First-principles data

crystal	symmetry	case	theory	remark	substitution energy [eV]
CaCuO2	P4/mmm	Sb substituting for Ca, 1 in 8	DFT-PBEsol	doubtful	4.18
rubidium auride (RbAu)	Pm-3m, no. 221	Hg_Au center, 1 out of 16	r2SCAN+D4	doubtful	-0.08
Au5Sb	R32, no. 155	Ge_Sb center, 1 out of 4	DFT-PBEsol	doubtful	-0.06
Ga3AlAsP2Sb	Aem2, no. 39	Hg_Al center, 1 out of 4	PET-MAD-S 1.6 (machine-learned potential)	-	1.56